HCl adsorbed on graphite(0001), coverage 0.77 per nm², intact; r2SCAN+rVV10; shortest non-bonded adsorbate H to surface C distance 2.41 angstrom; largest Cl-H bond length change upon adsorption 0.007 angstrom